DFT results

According to PBEsol+DMFT, CaMnF6 (C2/m) has a largest lasting moment of a d shell in the paramagnet of 2.945 μB and a largest instantaneous moment of a d shell of 3.093 μB.
At the PBEsol+DMFT level, Fe₂₅Al₂ (I4/mmm, #139) (middle pair) shows a largest lasting moment of a d shell in the paramagnet of 1.763 μB and a largest instantaneous moment of a d shell of 2.382 μB.
According to PBEsol+DMFT, IrCoAl2 (P4/mmm) has a largest lasting moment of a d shell in the paramagnet of 0.259 μB, a largest instantaneous moment of a d shell of 1.358 μB and a mass enhancement of the quasiparticles of 1.460.
According to PBEsol+DMFT, lead at the gallium position (PbGa) in Ga₂Ti₃O (P4₁32, #213) (1-in-8 replacement) has a largest lasting moment of a d shell in the paramagnet of 0.122 μB and a largest instantaneous moment of a d shell of 1.598 μB.
At the PBEsol+DMFT level, the CoCrTi₂ (110) surface (Fm3̄m, #225) (film 6.3 angstroms in thickness) shows a largest lasting moment of a d shell in the paramagnet of 2.854 μB and a largest instantaneous moment of a d shell of 3.276 μB.
At the PBEsol+DMFT level, oxygen at the nitrogen position (ON) (next to 2 Ti and 4 Zr) in TiZr₃N₄ (C2/m, #12) (O doping level: 25%) shows a largest lasting moment of a d shell in the paramagnet of 0.157 μB and a largest instantaneous moment of a d shell of 1.446 μB.
According to PBEsol+DMFT, AgCu2AlS4 (I-42m) has a largest lasting moment of a d shell in the paramagnet of 0.029 μB and a largest instantaneous moment of a d shell of 0.450 μB.
At the PBEsol+DMFT level, Sn₄NiPd (P4/mmm, #123) shows a largest lasting moment of a d shell in the paramagnet of 0.058 μB, a largest instantaneous moment of a d shell of 0.961 μB and a mass enhancement of the quasiparticles of 1.082.
According to PBEsol+DMFT, BaLa2PdO5 (P4/mbm) has a largest lasting moment of a d shell in the paramagnet of 0.000 μB and a largest instantaneous moment of a d shell of 0.847 μB.
At the PBEsol+DMFT level, WTiCrN₃ (P3m1, #156) shows a largest lasting moment of a d shell in the paramagnet of 0.839 μB and a largest instantaneous moment of a d shell of 2.089 μB.
At the PBEsol+DMFT level, V₂TiC₂ (Immm, #71) shows a largest lasting moment of a d shell in the paramagnet of 0.126 μB, a largest instantaneous moment of a d shell of 1.752 μB and a mass enhancement of the quasiparticles of 1.181.
According to PBEsol+DMFT, a neutral Fe vacancy in NbFeNiGa (F-43m) (32-atom cell) has a largest lasting moment of a d shell in the paramagnet of 1.075 μB and a largest instantaneous moment of a d shell of 1.935 μB.
At the PBEsol+DMFT level, platinum at the iron position (Pt_Fe) in Fe₃VZr₂ (R3̄m, #166) (1-in-12 replacement) shows a largest lasting moment of a d shell in the paramagnet of 0.444 μB and a largest instantaneous moment of a d shell of 1.858 μB.
According to PBEsol+DMFT, the Ga₁₂Mn (001) surface (Im3̄, #204) (film 7.5 angstroms in thickness) has a largest lasting moment of a d shell in the paramagnet of 2.216 μB and a largest instantaneous moment of a d shell of 2.810 μB.
According to PBEsol+DMFT, indium at the magnesium position (InMg) in Ni₂LaMgAs₂ (C2/m, #12) (1-in-4 replacement) has a largest lasting moment of a d shell in the paramagnet of 0.070 μB and a largest instantaneous moment of a d shell of 0.942 μB.
At the PBEsol+DMFT level, Ni substituting for Ag in AgBC4N4 (P-43m) (1 in 4) shows a largest lasting moment of a d shell in the paramagnet of 0.927 μB and a largest instantaneous moment of a d shell of 1.067 μB.